Calculated properties

## barium nickel fluoride (BaNiF6) in R-3m, no. 166, hole-type charge carriers
HSE06 + SOC results
Seebeck coefficient at 300 K (doping 1e+18 per cm³): 668 μV/K
Seebeck coefficient at 300 K (doping 1e+19 per cm³): 470 μV/K
Seebeck coefficient at 300 K (doping 1e+20 per cm³): 276 μV/K
Seebeck coefficient at 300 K (doping 1e+21 per cm³): 110 μV/K

## RbBrO3 in R3m, no. 160, hole-type charge carriers
HSE06 + SOC results
Seebeck coefficient at 300 K (doping 1e+18 per cm³): 587 μV/K
Seebeck coefficient at 300 K (doping 1e+19 per cm³): 390 μV/K
Seebeck coefficient at 300 K (doping 1e+20 per cm³): 201 μV/K
Seebeck coefficient at 300 K (doping 1e+21 per cm³): 67 μV/K

## yttrium aluminum carbide (YAl3C3) in P6_3/mmc, no. 194, hole-type charge carriers
HSE06 + SOC results
Seebeck coefficient at 300 K (doping 1e+21 per cm³): 34 μV/K

## SnGeTe2 in Pnma, holes
r2SCAN + SOC results
remark: The undoped crystal's own electrons and holes change the coefficient by 10 μV/K or more up to 10¹⁸ per cm³ at 300 K, up to 10¹⁹ at 600 K and up to 10²⁰ at 900 K, and the second set's often at heavier doping and lower temperature too. Those values, of which some even have their sign reversed, hang on the gap, and on giving electrons and holes the same relaxation time. r2SCAN usually makes a gap too narrow. HSE06 gives these bands a gap of 0.47 eV
Seebeck coefficient at 300 K (doping 1e+18 per cm³): 442 μV/K
Seebeck coefficient at 300 K (doping 1e+19 per cm³): 319 μV/K
Seebeck coefficient at 300 K (doping 1e+20 per cm³): 135 μV/K
Seebeck coefficient at 300 K (doping 1e+21 per cm³): 40 μV/K

## La2Si2O7 in P2_1/c, no. 14, negative charge carriers (e⁻)
r2SCAN + SOC results
Seebeck coefficient at 300 K (doping 1e+21 per cm³): -33 μV/K

## strontium titanium tin oxide (Sr2TiSnO6) in C2/m, no. 12, negative charge carriers (e⁻)
HSE06 + SOC results
Seebeck coefficient at 300 K (doping 1e+20 per cm³): -90 μV/K
Seebeck coefficient at 300 K (doping 1e+21 per cm³): -91 μV/K

## strontium copper antimonide (SrCuSb) in P6_3/mmc, no. 194, hole-type charge carriers
r2SCAN + SOC results
remark: The undoped crystal's own electrons and holes change the coefficient by 10 μV/K or more up to 10¹⁹ per cm³ at 300 K, up to 10¹⁹ at 600 K and up to 10²⁰ at 900 K, and the second set's often at heavier doping and lower temperature too. Those values hang on the overlap, and on giving electrons and holes the same relaxation time. r2SCAN can close a real gap. HSE06 gives these bands a gap of 0.23 eV
Seebeck coefficient at 300 K (doping 1e+18 per cm³): 3 μV/K

## Ge5Te4Se in C2/m, holes
r2SCAN + SOC results
remark: The undoped crystal's own electrons and holes change the coefficient by 10 μV/K or more up to 10¹⁸ per cm³ at 300 K, up to 10¹⁹ at 600 K and up to 10²⁰ at 900 K, and the second set's often at heavier doping and lower temperature too. Those values hang on the gap, and on giving electrons and holes the same relaxation time. r2SCAN usually makes a gap too narrow. HSE06 gives these bands a gap of 0.27 eV
Seebeck coefficient at 300 K (doping 1e+20 per cm³): 85 μV/K

## α-KB3H8, hole-type charge carriers
HSE06 + SOC results
Seebeck coefficient at 300 K (doping 1e+18 per cm³): 744 μV/K
Seebeck coefficient at 300 K (doping 1e+19 per cm³): 546 μV/K
Seebeck coefficient at 300 K (doping 1e+20 per cm³): 352 μV/K
Seebeck coefficient at 300 K (doping 1e+21 per cm³): 176 μV/K

## 51R-SiC, hole-type charge carriers
HSE06 + SOC results
Seebeck coefficient at 300 K (doping 1e+18 per cm³): 599 μV/K
Seebeck coefficient at 300 K (doping 1e+19 per cm³): 401 μV/K
Seebeck coefficient at 300 K (doping 1e+20 per cm³): 209 μV/K
Seebeck coefficient at 300 K (doping 1e+21 per cm³): 67 μV/K

## CaAu2O4 in I41/a, holes
HSE06 + SOC results
Seebeck coefficient at 300 K (doping 1e+18 per cm³): 638 μV/K
Seebeck coefficient at 300 K (doping 1e+19 per cm³): 440 μV/K
Seebeck coefficient at 300 K (doping 1e+20 per cm³): 248 μV/K
Seebeck coefficient at 300 K (doping 1e+21 per cm³): 100 μV/K

## BaZnP2O7 in P-1, holes
HSE06 + SOC results
remark: The holes are so heavy that they may hop rather than move in bands, which the calculation assumes
Seebeck coefficient at 300 K (doping 1e+18 per cm³): 706 μV/K
Seebeck coefficient at 300 K (doping 1e+19 per cm³): 508 μV/K
Seebeck coefficient at 300 K (doping 1e+20 per cm³): 311 μV/K
Seebeck coefficient at 300 K (doping 1e+21 per cm³): 119 μV/K

## half-Heusler FeTiTe, negative charge carriers (e⁻)
HSE06 + SOC results
Seebeck coefficient at 300 K (doping 1e+18 per cm³): -808 μV/K
Seebeck coefficient at 300 K (doping 1e+19 per cm³): -610 μV/K
Seebeck coefficient at 300 K (doping 1e+20 per cm³): -414 μV/K
Seebeck coefficient at 300 K (doping 1e+21 per cm³): -228 μV/K

## BaIrIn4 intermetallic in Pmma, no. 51, negative charge carriers (e⁻)
r2SCAN + SOC results
remark: The undoped crystal's own electrons and holes change the coefficient by 10 μV/K or more up to 10²¹ per cm³ at 300 K, up to 10²¹ at 600 K and up to 10²¹ at 900 K, and the second set's often at heavier doping and lower temperature too. Those values, of which some even have their sign reversed, hang on the overlap, and on giving electrons and holes the same relaxation time. HSE06 gives these bands no gap
Seebeck coefficient at 300 K (doping 1e+20 per cm³): 7 μV/K
Seebeck coefficient at 300 K (doping 1e+21 per cm³): 8 μV/K

## CrVO4-type TlPO4, hole-type charge carriers
HSE06 + SOC results
Seebeck coefficient at 300 K (doping 1e+18 per cm³): 620 μV/K
Seebeck coefficient at 300 K (doping 1e+19 per cm³): 423 μV/K
Seebeck coefficient at 300 K (doping 1e+20 per cm³): 236 μV/K
Seebeck coefficient at 300 K (doping 1e+21 per cm³): 89 μV/K

## Rh8Zn5B4 in Cmmm, electrons
r2SCAN + SOC results
remark: The undoped crystal's own electrons and holes change the coefficient by 10 μV/K or more up to 10²¹ per cm³ at 300 K, up to 10²¹ at 600 K and up to 10²¹ at 900 K, and the second set's often at heavier doping and lower temperature too. Those values, of which some even have their sign reversed, hang on the overlap, and on giving electrons and holes the same relaxation time. r2SCAN can close a real gap
Seebeck coefficient at 300 K (doping 1e+20 per cm³): 3 μV/K

## double perovskite Cs2NaInF6, hole-type charge carriers
HSE06 + SOC results
remark: The holes are so heavy that they may hop rather than move in bands, which the calculation assumes
Seebeck coefficient at 300 K (doping 1e+18 per cm³): 830 μV/K
Seebeck coefficient at 300 K (doping 1e+19 per cm³): 632 μV/K
Seebeck coefficient at 300 K (doping 1e+20 per cm³): 433 μV/K
Seebeck coefficient at 300 K (doping 1e+21 per cm³): 236 μV/K

## BaSrSn intermetallic in Pnma, no. 62, hole-type charge carriers
r2SCAN + SOC results
remark: The undoped crystal's own electrons and holes change the coefficient by 10 μV/K or more up to 10¹⁹ per cm³ at 600 K and up to 10²⁰ at 900 K, and the second set's often at heavier doping and lower temperature too. Those values, of which some even have their sign reversed, hang on the gap, and on giving electrons and holes the same relaxation time. r2SCAN usually makes a gap too narrow. HSE06 gives these bands a gap of 0.33 eV
Seebeck coefficient at 300 K (doping 1e+21 per cm³): 18 μV/K

## tantalum nickel sulfide (Ta2NiS5) in Cmcm, no. 63, hole-type charge carriers
r2SCAN + SOC results
remark: The undoped crystal's own electrons and holes change the coefficient by 10 μV/K or more up to 10²⁰ per cm³ at 300 K, up to 10²⁰ at 600 K and up to 10²¹ at 900 K, and the second set's often at heavier doping and lower temperature too. Those values, of which some even have their sign reversed, hang on the gap, and on giving electrons and holes the same relaxation time. r2SCAN usually makes a gap too narrow. HSE06 gives these bands a gap of 0.46 eV
Seebeck coefficient at 300 K (doping 1e+21 per cm³): 13 μV/K

## MgSb4Te7 in P-3m1, holes
r2SCAN + SOC results
remark: The undoped crystal's own electrons and holes change the coefficient by 10 μV/K or more up to 10¹⁸ per cm³ at 300 K, up to 10¹⁹ at 600 K and up to 10²⁰ at 900 K, and the second set's often at heavier doping and lower temperature too. Those values, of which some even have their sign reversed, hang on the gap, and on giving electrons and holes the same relaxation time. r2SCAN can close a real gap. HSE06 gives these bands a gap of 0.12 eV
Seebeck coefficient at 300 K (doping 1e+19 per cm³): 120 μV/K
Seebeck coefficient at 300 K (doping 1e+20 per cm³): 63 μV/K
Seebeck coefficient at 300 K (doping 1e+21 per cm³): 17 μV/K

## Y2P4O13 in C222_1, no. 20, negative charge carriers (e⁻)
r2SCAN + SOC results
Seebeck coefficient at 300 K (doping 1e+21 per cm³): 5 μV/K

## ThP2O7 in Pa-3, electrons
HSE06 + SOC results
Seebeck coefficient at 300 K (doping 1e+21 per cm³): 14 μV/K

## ZnGeAs2 in P-4m2, no. 115, hole-type charge carriers
HSE06 + SOC results
Seebeck coefficient at 300 K (doping 1e+18 per cm³): 138 μV/K
Seebeck coefficient at 300 K (doping 1e+19 per cm³): 198 μV/K
Seebeck coefficient at 300 K (doping 1e+20 per cm³): 93 μV/K
Seebeck coefficient at 300 K (doping 1e+21 per cm³): 35 μV/K

## Ba5In4Te4S7 in Imm2, no. 44, negative charge carriers (e⁻)
HSE06 + SOC results
Seebeck coefficient at 300 K (doping 1e+18 per cm³): -319 μV/K
Seebeck coefficient at 300 K (doping 1e+19 per cm³): -142 μV/K
Seebeck coefficient at 300 K (doping 1e+20 per cm³): -50 μV/K

## Ba2CaBi2 intermetallic in Cmc2_1, no. 36, negative charge carriers (e⁻)
HSE06 + SOC results
Seebeck coefficient at 300 K (doping 1e+18 per cm³): -378 μV/K
Seebeck coefficient at 300 K (doping 1e+19 per cm³): -191 μV/K
Seebeck coefficient at 300 K (doping 1e+20 per cm³): -67 μV/K
Seebeck coefficient at 300 K (doping 1e+21 per cm³): -36 μV/K

## BaAl2O(BO3)2 in R32, no. 155, hole-type charge carriers
HSE06 + SOC results
remark: The holes are so heavy that they may hop rather than move in bands, which the calculation assumes
Seebeck coefficient at 300 K (doping 1e+18 per cm³): 798 μV/K
Seebeck coefficient at 300 K (doping 1e+19 per cm³): 600 μV/K
Seebeck coefficient at 300 K (doping 1e+20 per cm³): 401 μV/K
Seebeck coefficient at 300 K (doping 1e+21 per cm³): 200 μV/K

## strontium lutetium oxide (SrLu2O4) in Cmcm, no. 63, hole-type charge carriers
HSE06 + SOC results
Seebeck coefficient at 300 K (doping 1e+18 per cm³): 658 μV/K
Seebeck coefficient at 300 K (doping 1e+19 per cm³): 460 μV/K
Seebeck coefficient at 300 K (doping 1e+20 per cm³): 265 μV/K
Seebeck coefficient at 300 K (doping 1e+21 per cm³): 97 μV/K

## copper aluminum hafnium sulfide (CuAlHfS4) in Imma, no. 74, hole-type charge carriers
HSE06 + SOC results
Seebeck coefficient at 300 K (doping 1e+18 per cm³): 524 μV/K
Seebeck coefficient at 300 K (doping 1e+19 per cm³): 333 μV/K
Seebeck coefficient at 300 K (doping 1e+20 per cm³): 175 μV/K
Seebeck coefficient at 300 K (doping 1e+21 per cm³): 54 μV/K

## orthorhombic Ta2NiSe5, hole-type charge carriers
r2SCAN + SOC results
remark: The undoped crystal's own electrons and holes change the coefficient by 10 μV/K or more up to 10²⁰ per cm³ at 300 K, up to 10²¹ at 600 K and up to 10²¹ at 900 K, and the second set's often at heavier doping and lower temperature too. Those values, of which some even have their sign reversed, hang on the overlap, and on giving electrons and holes the same relaxation time. r2SCAN can close a real gap
Seebeck coefficient at 300 K (doping 1e+18 per cm³): -2 μV/K
Seebeck coefficient at 300 K (doping 1e+19 per cm³): 0 μV/K

## Nb4AlC3 MAX phase, hole-type charge carriers
HSE06 + SOC results
Seebeck coefficient at 300 K (doping 1e+18 per cm³): -14 μV/K
Seebeck coefficient at 300 K (doping 1e+19 per cm³): -14 μV/K
Seebeck coefficient at 300 K (doping 1e+20 per cm³): -14 μV/K
Seebeck coefficient at 300 K (doping 1e+21 per cm³): -13 μV/K

## zinc phosphide (Zn7P10) in Fdd2, no. 43, negative charge carriers (e⁻)
r2SCAN + SOC results
Seebeck coefficient at 300 K (doping 1e+21 per cm³): -43 μV/K

## calcium lutetium oxide (CaLu2O4) in Fd-3m, no. 227, hole-type charge carriers
HSE06 + SOC results
Seebeck coefficient at 300 K (doping 1e+21 per cm³): 197 μV/K